DFT results

crystal & symmetry & functional & result \\
\hline
C$_{14}$H$_{11}$NO$_{4}$ & C2/c & r2SCAN+rVV10 & calculated minimum direct band gap 2.23 eV \\
ZrSnSe4 & Imm2 & HSE06 & calculated minimum direct band gap 1.28 eV; calculated energy gap including spin-orbit interaction 0.81 eV; calculated minimum direct band gap with spin-orbit coupling 1.21 eV \\
Bi3O3(PO4) & C2/m & HSE06 & calculated minimum direct band gap 3.68 eV; calculated energy gap including spin-orbit interaction 3.02 eV; calculated minimum direct band gap with spin-orbit coupling 3.32 eV \\
C$_{13}$H$_{15}$N$_{3}$S & Cc & HSE06 & calculated minimum direct band gap 3.62 eV; calculated energy gap including spin-orbit interaction 3.59 eV \\
intermetallic RbKEu$_{2}$Bi$_{2}$ & P4mm & HSE06 & calculated minimum direct band gap 1.24 eV \\
cesium lithium bismuth antimonide (Cs$_{2}$Li$_{4}$BiSb) & Pmm2 & HSE06 & calculated minimum direct band gap 1.16 eV; calculated energy gap including spin-orbit interaction 0.95 eV; calculated minimum direct band gap with spin-orbit coupling 0.95 eV \\
magnesium zinc chloride (Mg$_{3}$ZnCl$_{8}$) & R-3m & HSE06 & calculated minimum direct band gap 5.92 eV; calculated energy gap including spin-orbit interaction 5.92 eV \\
(NH$_{4}$)$_{2}$V(NH$_{3}$)Cl$_{5}$ & Pnma & r2SCAN+U+rVV10 & calculated minimum direct band gap 1.59 eV \\